Simulation summary

* Hf3Ru4Sc [Pmmm, no. 47]: r²SCAN wavelength (dip in reflectance) 460 nm, reflectance (dip in reflectance) 44 %